AlBPN [No. 156]
functional: PET-OMat-S (machine-learned potential)
remark: doubtful: the cell and its end members may not have kept one structure
energy relative to the composition-weighted average of AlBN2 and AlBP2 in their P3m1 forms: -173.9 meV atom⁻¹